Calculated properties

At the strained cells' levels (r2SCAN, without spin-orbit coupling) level, CdGe6Te7 (space group R3, #146) (temperature: 600, bands: hse06, carriers: holes, doping: 19) shows a hole deformation potential of 2.4 eV.